Simulation summary

At the r2SCAN+rVV10 level, a surface Si atom (bonded to 3 O, and to O of the adsorbate; 1.0 Å below the adsorbate-free surface's top heavy atom) beside reacted acetic acid (split into C2H3O2 (on Si) and H (on O)) on dried amorphous SiO2, with strained, exposed Si and 1.4 free OH per nm² (coverage 0.69 per nm²) (remark: one small patch, and a learned potential made the glass; the surface is metastable, as it has a lower form; other products may be lower) shows a shortest bond length Si-O of 1.62 Å, a longest bond length Si-O of 1.65 Å and a bond length Si-O (to the adsorbate) of 1.66 Å.

At the r2SCAN meta-GGA level, an O atom (bonded to 3 In at 2.06 to 2.15 Å) in amorphous oxide with a metal composition of In:Ga:Zn = 10:1:1 (quenched, defect-free, sample ID 3) (remark: such values missed their lab check; a learned potential made the glass) shows a quadrupole coupling C_Q of ¹⁷O of 4.44 MHz and a field-gradient asymmetry η of 0.77.

At the ωB97M-V//ωB97X-D3(BJ) level, the gas-phase dissociative ionization e⁻ + ZnMe2(PMe3) → ZnMe(PMe3) + CH3⁺ + 2 e⁻ (remark: not checked against measurements) shows a thermochemical threshold energy at 0 K of 12.90 eV.

According to r2SCAN meta-GGA, an extra Cu atom in amorphous SiO2 with one OH group to six Si (charge 0, mean over cells' lowest sites) (remark: not checked against measurements; the glass is a bond-switching model) has a solution energy (against bulk Cu) of 2.66 eV and a solution energy (against a free Cu atom) of -1.24 eV.

At the ωB97M(2)//PBE0-D3(BJ) level, the gas-phase reaction Ge(dmamp)2 → Ge(dmamp) + dmamp (dmamp: 1-dimethylamino-2-methyl-2-propoxo) (remark: not checked against measurements) shows a bond dissociation enthalpy at 298 K of 411.4 kJ/mol.

According to optB88-vdW//rev-vdW-DF2, the reaction CuH* + H* → Cu* + H2* on Al-terminated θ-CuAl2(001) (remark: the same calculation in rev-vdW-DF2 missed its lab check; the saddle is only one stage's, and another may be higher; a lower minimum lies just before the saddle; DFT didn't follow the whole path) has an activation barrier from the separately adsorbed reactants of 0.78 eV.

According to r2SCAN meta-GGA, As on Ge's site next to a vacancy of O in rutile GeO2 (P42/mnm) (in its lowest form at each charge) (remark: its two charges lie on unlike sites or axes; one charge would lose its carrier to a band; not checked against measurements) has a transition level above valence band (+1/-1) of 2.65 eV, a pressure coefficient of the transition level's height above the valence band (+1/-1) of 9 meV/GPa and a pressure coefficient of the transition level's depth below the conduction band (+1/-1) of 42 meV/GPa.

At the ωB97M-V//ωB97X-D3(BJ) level, the gas-phase dissociation Ga(allyl)Me2⁻ → Ga(allyl)Me⁻ + CH3 (remark: not checked against measurements) shows a dissociation energy at 0 K of 1.95 eV.